DFT results

Crystal	Space group	Case	lab value	Theory	Remark	Result
TiNiP	Pnma	-	-	DFT (PBE)	-	largest spin moment on one atom 0.000 μB
ordered W₀.₇₅Mo₀.₂₅Te₂	No. 6	at 2 GPa	-	PBE+D3(BJ)	-	longest distance from Te to its first shell of neighbours 2.800 Å; change in volume -3.627 %
C1 N8 Si5	No. 82	-1% strain applied along the [001] axis	-	GFN1-xTB (tight binding)	-	volume 9 Å³/atom
Fe2 La1 O6 Ru1	No. 146	-	-	DFT (PBE)	doubtful	formation energy -1.6 eV/atom
zinc orthosilicate	No. 121	-	Zn2SiO4 (willemite, R-3): formation enthalpy = -379.8 kcal/mol (298 K)	DFT (LDA)	-	formation energy -2.3 eV/atom
ordered Mg₀.₅Zn₀.₅O	No. 8	-0.5% biaxial strain parallel to (010)	-	DFT (PBEsol)	-	longest distance from Zn to its first shell of neighbours 1.996 Å; strain normal to the (010) plane 0.545 %
Zn2SeTe	P3m1	-	-	DFT (PBEsol)	-	elastic Debye temperature 241.7 K
ScGaP2O8	P-4	+1% biaxial strain in the (001) plane	-	DFT (PBE)	doubtful	hole mass (harmonic mean over directions) 5.334 m_e